First-principles data

Mo(PF$_{3}$)$_{6}$ adsorbed on CO-precovered Mo(110) with 8.0 CO per nm² (1.75 nm² cell) was studied in r2SCAN+rVV10//rev-vdW-DF2 (remark: the same calculation in rev-vdW-DF2 missed its lab check on clean surfaces), where its adsorption energy (negative if bound) equals -0.77 eV and its change in adsorption energy from the clean surface (positive if weaker) equals -0.11 eV.